We ran r2SCAN + one-dimensional multiphonon theory with HSE06 coupling on the Mg–vacancy complex (MgZn–VO) in wurtzite ZnO (P6$_3$mc) (net spin 0 μB at charge +2 and 1 μB at charge +1) (remark: one charge is never the lowest (negative U); the pair isn't bound at some charges; from an extrapolated curve; such values missed their lab check badly, and real capture can be far faster) and found that its electron capture cross section by direct multiphonon emission at 300 K for the defect in charge state +2 is 4.3e-14 cm².

When B on W's site in amorphous W50Si20N30 (mean over sites) is calculated with DFT-r2SCAN (remark: a learned potential made the glass), the q$_{Bader}$(B) is 0.86 e, the V$_{Bader}$(B) is 6.0 Å3, the on-site magnetic moment of B is 0 μ_B and the nearest-neighbour distance from B is 1.47 Å.

When the band of the antisymmetric C-H stretch of CH3 bonded to Si (the lower in wavenumber of 2 such; 2 modes per cell) at the reacting site after the step O-H* + O-SiMe2(NMe2)* → (O)2SiMe2* + HNMe2 (earlier: SiMe2(NMe2)2 binds at O-H and loses NMe2 as HNMe2) on hydroxylated α-Al2O3(0001), with 15.3 bridging OH per nm² (1.4 nm² cell) is calculated with DFT-PBEsol (remark: not checked against measurements; the product may have lower forms), the out-of-plane IR intensity per cell is 7.0 km/mol.

We ran DD-PBE0 on HSE06 geometries on the F–Si complex (FO–SiZr) in monoclinic ZrO$_2$ (P2$_1$/c) (charge 0, spin 1/2, on the O site with 4 Zr at a mean 2.21 Å, about C1 symmetry, nucleus: O with 1 Si at 1.66 Å and 2 Zr at 2.13 to 2.22 Å, 1.66 Å from the atom with the most spin) (remark: this charge is never the stable one) and found that its isotropic ¹⁷O HFCC is -61.6 MHz, its anisotropic ¹⁷O hyperfine coupling constant b (A∥ = a + 2b) is -8.68 MHz, its ¹⁷O quadrupolar coupling constant C$_Q$ is -3.19 MHz and its Voronoi atomic spin population ρ is 0.053 electrons.